First-principles data

Hf₂Sb (001) surface in I4/mmm, no. 139, slab thickness = 9.4 Å
functional: r2SCAN
near-Fermi-level density of states (DOS, window half-width ≈ 0.2 eV): 1.355 states/eV per atom

IrMgO₄ in P2₁/c, no. 14, neutral O self-interstitial, 24-atom supercell, referenced to the pure elements
functional: OFR2
remark: doubtful: it includes the strain energy of another functional's geometry
E_f: 1.5 eV

Li4NbFe3O12 in P2
functional: HSE06
remark: not the ground state
theoretical largest gap near EF: 0.999 eV
theoretical HOMO-LUMO energy gap ΔEHL: 0.999 eV
maximum spin magnetic moment on a single atom: 2.780 μB

ordered Ga₀.₅Al₀.₅P₀.₇₅Sb₀.₂₅ in P3m1, no. 156
functional: r2SCAN
E_f: -0.5 eV atom⁻¹

Rh₂Cr (101̄0) surface in P6₃/mmc, no. 194, slab thickness = 9.2 Å
functional: GAM
remark: doubtful
electron work function: 4.4 eV

TaSi₂ in P3₂12, no. 153, Ag at the Si position, substitution level 1/18
functional: r2SCAN+SOC
near-Fermi-level density of states (DOS, window half-width ≈ 0.4 eV): 0.257 states/eV per atom

ordered Hg₀.₂Zn₀.₈Se₀.₂Te₀.₈ (112̄0) surface in R3m, no. 160, slab thickness = 8.6 Å
functional: HSE06
theoretical minimum direct band gap: 2.191 eV

BiSb₃Te₃S₃ in Pm, no. 6
functional: PBEsol
theoretical band gap: 0.4 eV

ZnNiRhSc in F4̄3m, no. 216, Pd at the Ni position, substitution level 1/8
functional: r2SCAN+rVV10
near-Fermi-level density of states (DOS, window half-width ≈ 0.4 eV): 0.439 states/eV per atom

ZnSr₄ in Pm3̄m, no. 221, Ga at the Zn position, substitution level 1/8
functional: r2SCAN+SOC
substitution energy: -0.5 eV

mcbirneyite (V₂Cu₃O₈), (001) surface, slab thickness = 6.1 Å
functional: HSE06
net magnetization: 0.2 μ_B/atom

CuCo₇ in Fm3̄m, no. 225, Zn at the Cu position, substitution level 1/4
functional: PBEsol
near-Fermi-level density of states (DOS, window half-width ≈ 0.4 eV): 1.206 states/eV per atom
spin polarisation of the electronic states near the Fermi level: -65.64 %
M_tot per cell: 44.4 μB
maximum spin magnetic moment on a single atom: 1.648 μB